Simulation summary

bare Co(0001), MoO2Cl2 adsorbed, 0.84 nm² cell by r2SCAN+rVV10 → change in the cell's dipole moment on adsorption (positive if its positive end points outward) -0.16 e Å, change in work function on adsorption 0.34 eV, zero-point correction to the adsorption energy -0.01 eV, harmonic entropy of adsorption (250 °C, 1 bar) -185 J/(mol K)
cubic TiN in Fm3̄m, no. 225, tungsten diffusion via vacancies, substitutional on the Ti site, paired with a Ti vacancy, chemical potentials limited by the elemental phases or spontaneous vacancy formation, competing compounds neglected by r2SCAN meta-GGA (remark: this method missed its lab check; diffusion in real samples may be far faster) → activation energy of diffusion with equilibrium vacancies (Ti-rich) 6.37 eV, activation energy of diffusion with equilibrium vacancies (N-rich) 4.16 eV
first transition state in the aqueous cleavage of the Si-O bond of SiH(OH)2-OSiH3 (a cluster model of hydrogen silsesquioxane) by HF2⁻, 3 further explicit waters, etchant at 1 mol/L, associative path; at this point: Si-F forms by ωB97M-V/SMD//B3LYP-D4 → Si-O Wiberg bond order (bond to the leaving group) 0.62, intrinsic atomic orbital charge on the central Si 1.65 e, intrinsic atomic orbital charge on the leaving O -1.04 e, Si-F Wiberg bond order (forming bond) 0.24
gaseous Ru(OH)3, name: trihydroxoruthenium by PBE0-D3(BJ)//ωB97X-D3(BJ) (remark: not checked against measurements; a ground state's spin is unsure) → adiabatic electron affinity 1.25 eV, anion vertical detachment energy 1.34 eV
tetragonal LaRuSi in P4/nmm, no. 129, r2SCAN lattice parameters and atomic positions by LAK + Boltzmann transport with a constant relaxation time (remark: the same calculation in r2SCAN missed its lab check on Hall coefficients for a constant mean free path; a component's sign depends on the scattering that is assumed) → ordinary weak-field Hall coefficient at 295 K (negative if electron-like) (field along a) -0.965 ×10⁻¹⁰ m³/C, ordinary weak-field Hall coefficient at 295 K (negative if electron-like) (field along c) 2.29 ×10⁻¹⁰ m³/C, ordinary weak-field Hall coefficient at 295 K (negative if electron-like) (averaged over directions) 0.121 ×10⁻¹⁰ m³/C
monoclinic HfO2 in P21/c, interstitial Ir, in its lowest form at each charge by HSE06 hybrid DFT (remark: the supercell may bias an open shell's anisotropy; not checked against measurements) → lowest principal value of the elastic dipole (positive if it expands the crystal) (charge +2, Fermi level at the valence band top) 5.2 eV, middle principal value of the elastic dipole (positive if it expands the crystal) (charge +2, Fermi level at the valence band top) 15.0 eV, highest principal value of the elastic dipole (positive if it expands the crystal) (charge +2, Fermi level at the valence band top) 19.9 eV
gas-phase dissociation WCp(CO) → W(CO) + Cp by ωB97M-V//ωB97X-D3(BJ) (remark: not checked against measurements; a ground state's spin is unsure) → bond dissociation energy at 0 K 4.72 eV
wurtzite ZnO with 25% Li and 25% Ga on the cation sublattice, unstressed single-domain crystal, disorder represented by a single Zn₂₄Li₁₂Ga₁₂O₄₈ quasirandom cell by GGA-PBEsol (remark: the same calculation in r2SCAN+rVV10 missed its lab check) → piezoelectric constant d33 12.3 pm/V, piezoelectric constant d31 -5.9 pm/V, piezoelectric constant d15 -12.9 pm/V, piezoelectric constant d33,f of a clamped film (along c) 7.22 pm/V
polar orthorhombic Hf₀.₅Zr₀.₅O₂ (S.G. 29, Pca21), 3.12% O site vacancies, uncompensated, (001) epitaxial film, 0% biaxial strain, alloy modeled by one Hf₁₆Zr₁₆O₆₂ SQS by HSE06 on r2SCAN+rVV10 geometries (remark: not checked against measurements) → calculated band gap (counting any defect levels) 2.36 eV
gas-phase dissociative ionization e⁻ + GeH3(NEtMe) → GeH2(NEtMe)⁺ + H + 2 e⁻ by r2SCAN-D4//ωB97X-D3(BJ) (remark: not checked against measurements) → thermochemical threshold energy at 0 K 9.64 eV
amorphous In-Ga oxide (In:Ga = 2:1), In atom (bonded to 6 O; 3.48 Å from the defect) at interstitial H (charge -1; as H on metal; nearest metals In at 1.9 Å, In at 2.0 Å, In at 2.4 Å, Ga at 2.7 Å and Ga at 3.2 Å) by LAK on r2SCAN geometries (remark: such values missed their lab check, which had only other elements; a learned potential made the glass; usually not the lowest form at this charge) → quadrupole coupling C_Q of ¹¹⁵In 228 MHz
clean C54-TiSi₂(001) surface, reaction [C6H6N]* + Ru(tmm)(CO)3 → [C6H6N]Ru(tmm)(CO)2* + CO (Ru(tmm)(CO)3 = tricarbonyl(trimethylenemethane)ruthenium) at a full inhibitor layer of aniline (bound by aniline → C6H6N* + H*; 4.5 per nm²), 1.57 nm² supercell by optB88-vdW//r2SCAN+rVV10 (remark: not checked against measurements; from a constrained structure, not a true saddle; the slab has a lower form) → transition-state energy (relative to the separated reactants) 5.76 eV, activation barrier (from the adsorbed state) 6.29 eV